| formula | symmetry | case | theory | remark | result | experiment |
|---|---|---|---|---|---|---|
| GeTi2O6 | C2 | - | PBEsol | doubtful | mean electron effective mass 1.91 electron masses | - |
| carbon dioxide | Fm-3m | - | PBE | - | formation energy 2.31 eV per atom | - |
| CaLaAl2O6 | Fm-3m | - | MACE-MPA-0 (machine-learned potential) | - | bulk modulus 179 GPa | - |
| CaCu5-type LaCo5 | P6/mmm | +1% strain applied along the [1-100] axis | PBEsol | - | mean transverse strain -0.361 % | - |
| ZrHfO4 | I41/a | - | PBEsol | - | density 8.438 g/cm³; mean distance to the nearest neighbour 2.060 Å; lattice constant a 5.048 Å; lattice constant c 10.31 Å; mean distance from the Hf site to its 4 nearest neighbours 2.056 Å | - |
| NbWCr2N2 | P4mm | - | PET-OMat-S (machine-learned potential) | - | formation energy -0.43 eV per atom | - |
| Cu2GeO2 | C2/c | - | MACE-MPA-0 (machine-learned potential) | - | volume 13.3 Å³ per atom | - |
| alpha-W2C | P-3m1 | +0.8% biaxial strain in the (0001) plane | PBEsol | without LO-TO splitting | highest zone-center phonon frequency 642 cm⁻¹ | - |
| YNi4Al8 | I4/mmm | - | PBE | - | largest spin moment on one atom 0.000 μB | - |
| NaTi2O3 | P-3m1 | -1.2% strain applied along the [11-20] axis | PBE | - | lattice constant a 3.058 Å; lattice constant c 7.826 Å; density 4.404 g/cm³; mean distance to the nearest neighbour 2.142 Å; shortest distance from Ti to its first shell of neighbours 2.092 Å; longest distance from Ti to its first shell of neighbours 2.108 Å | - |
| Nb3CrN4 | Imm2 | biaxial ε∥ = -1%, (010) plane | RPBE | - | density of states at the Fermi level 0.356 states/eV per atom | - |
| Li3PSeS3 | Amm2 | - | PBE | - | density 2.277 g/cm³; mean distance to the nearest neighbour 2.239 Å; lattice constant a 8.040 Å; lattice constant b 8.021 Å; lattice constant c 10.27 Å | - |
| Li2SnF6 | P-31m | +0.5% uniaxial strain along [11-20] | PBEsol | - | mean electron effective mass 0.79 electron masses | - |
| Ga3NPSb | P3m1 | - | PBEsol | - | density of states within about 0.2 eV of the Fermi level 0.200 states/eV per atom | - |
| K3TeF | Pm-3m | biaxial ε∥ = +1.2%, (001) plane | HSE06@PBE | - | calculated smallest direct gap 3.254 eV | - |
| Be4I5Br3 | P1 | under 0.5 GPa pressure | r2SCAN+D3(BJ) | - | hole mass (harmonic mean over directions) 2.425 m_e | - |
| La3TiAl2O9 | P4/mmm | -1% strain applied along the [110] axis | PBE | - | density of states within about 0.4 eV of the Fermi level 0.197 states/eV per atom; spin polarisation near the Fermi level 28.24 %; largest spin moment on one atom 0.509 μB; energy relative to the unstrained cell 1.018 meV/atom; uniaxial stress, positive in tension -2.709 GPa | - |
| MgZnHf2O6 | R3 | - | GLLB-SC | doubtful | hole mass (harmonic mean over directions) 2.471 m_e | - |
| WMoS3Se | P3m1 | -3% strain applied along the [0001] axis | PBE+D3(BJ) | - | energy relative to the unstrained cell 4.315 meV/atom; uniaxial stress, positive in tension -2.599 GPa | - |
| AlSbO3 | Pm-3m | - | MACE-MPA-0 (machine-learned potential) | - | shear modulus (Hill average) 91.66 GPa; Young's modulus (Hill average) 236.6 GPa; elastic constant C11 284.6 GPa; elastic constant C12 140.1 GPa; elastic constant C44 107.5 GPa; Poisson's ratio (Hill average) 0.291 | - |
| GaIn3N4 | Pmm2 | - | PBE | doubtful | density of states within about 0.2 eV of the Fermi level 0.012 states/eV per atom | - |
| Fe3Si | Pm-3n | - | PBEsol | - | density 7.414 g/cm³; mean distance to the nearest neighbour 2.286 Å; lattice constant a 4.442 Å; mean distance from the Fe site to its 14 nearest neighbours 2.581 Å | Fe3Si (gupeiite, Fm-3m): density = 7.15 g/cm³ |
| Sr3CoTaO7 | Aea2 | - | PBE+U | - | formation energy -2.95 eV per atom | - |
| NbZr2O6 | P-3m1 | - | MACE-MPA-0 (machine-learned potential) | - | elastic constant C44 148.6 GPa | - |
| Ba2ZrSnO6 | P4/mmm | +1.5% strain applied along the [001] axis | PBEsol | doubtful | hole mass (harmonic mean over directions) 1.404 m_e | - |
| Zr3Si3Sb8 | P-6 | - | BLYP | - | density of states within about 0.4 eV of the Fermi level 0.601 states/eV per atom | - |
| Ti2V2Si3Ge | Pm | -1.2% strain applied along the [100] axis | PW91 | - | density of states within about 0.2 eV of the Fermi level 0.705 states/eV per atom | - |
| K4AgAuSbAs | Cm | biaxial ε∥ = +0.75%, (001) plane | PET-OMAD-S (machine-learned potential) | - | volume 31.1 Å³ per atom | - |
| Li2TaNbP2F2 | P-6m2 | - | PBEsol | - | density 6.067 g/cm³; mean distance to the nearest neighbour 2.244 Å; lattice constant a 2.887 Å; lattice constant c 44.10 Å; mean distance from the F site to its 6 nearest neighbours 2.336 Å | - |
| MgZnO2 | R-3m | - | rev-vdW-DF2 | - | volume 9.9 Å³ per atom | - |
| SnGe3 | P-3m1 | ε_biax = +4.5% in the (0001) plane, all other strains zero | PET-OMAD-S (machine-learned potential) | without LO-TO splitting | highest zone-center phonon frequency 243 cm⁻¹ | - |
| GaBP2 | R3m | biaxial ε∥ = +1%, (0001) plane | WC | - | calculated band gap 0.51 eV | - |